{"formula": "surface reaction CCCCO_ads → CCC_ads + CO_ads over Ru(10-11)", "xc": "harmonic transition-state theory on RPBE//rev-vdW-DF2", "log10 of the forward rate constant in s⁻¹ (200 °C)": 9.4, "log10 of the forward rate constant in s⁻¹ (300 °C)": 10.1, "log10 of the forward rate constant in s⁻¹ (400 °C)": 10.6, "log10 of the backward rate constant in s⁻¹ (300 °C, per site at unit coverages)": 3.2}
{"formula": "InAs", "sg": "F-43m", "case": "glide on (111) with slip vector 1/2[1-10], shuffle set, free-electron concentration of 2×10²⁰ cm⁻³", "xc": "LDA on r2SCAN geometries", "remark": "not checked against measurements", "unstable stacking fault energy (also relaxed sideways) [mJ/m²]": 652}
{"formula": "CuAl2", "sg": "I4/mcm", "case": "freestanding 0.57 nm (110) film, 5-atomic-layer slab with two Al-terminated surfaces, each cleaved 1.35 Å above the underlying Al layer, top side carrying an ordered F adlayer of 4.9 × 10¹⁴ atoms/cm²", "xc": "RPBE on rescaled r2SCAN geometries", "density of states at the Fermi level (per atom of the conductor) [states/(eV atom)]": 0.435}
{"formula": "first transition state of Ga-P bond breaking in the aqueous etching of GaP by HCl (modeled with the GaCl2(H2O)-PH2 cluster)", "case": "3 further explicit waters, etchant at 1 mol/L, its parts already together, a path on which the metal first binds the new group; at this point: H transfer", "xc": "ωB97M-V/SMD//B3LYP-D4", "Ga-P Wiberg bond order (bond to the leaving group)": 0.81, "intrinsic atomic orbital charge on the central Ga [e]": 0.86, "intrinsic atomic orbital charge on the leaving P [e]": 0.04}